Computed values

Zr4V2C3N3 (P3m1, #156), neutral C-site vacancy (v_C) (site 2 of 3), 36-atom cell by PBEsol → net spin magnetization integrated over the cell 0.000 μB, maximum site-projected spin moment 0.000 μB
Zr2ZnSi (Amm2), (010) surface, 5.7 Å film by r2SCAN+D3(BJ) → density of states N(E) averaged over approximately E_F ± 0.2 eV 0.914 states/eV per atom
Pd3As (P1, #1), neutral H in an interstitial position (H_i), 32-atom cell, Pd-rich by PET-OMat-S (machine-learned potential) → formation enthalpy 0.13 eV
Nb4ZnSnC2 (P-6m2, #187), (11-20)-oriented surface, 4.8 Å film by HSE06 (remark: doubtful: it includes the strain energy of another functional's geometry) → surface energy σ 2.27 J/m²
Ca4GeSe5 (I4) by PET-OMAD-S (machine-learned potential) → C44 21.39 GPa, ν_H 0.234, polycrystalline P-wave velocity 4.595 km/s, speed of sound (shear waves, polycrystal) 2.709 km/s, Debye temperature derived from elastic moduli 306.5 K
Ti3Ru2Au (P4/mmm) by vdW-DF2 → density of states N(E) averaged over approximately E_F ± 0.2 eV 0.879 states/eV per atom
In4Ga3P6As (R3m, #160), substitutional Ge impurity at the Ga site (Ge_Ga) (site 1 of 3), 1 in 9 by r2SCAN → theoretical ε(lowest unoccupied) − ε(highest occupied) 0.000 eV, theoretical widest band gap in the vicinity of the Fermi level 0.229 eV
CdTlN3O6 (R3, #146), substitutional Se impurity at the O site (Se_O) (site 1 of 2), 8.33% Se by HSE06 → theoretical widest band gap in the vicinity of the Fermi level 2.516 eV, theoretical ε(lowest unoccupied) − ε(highest occupied) 2.516 eV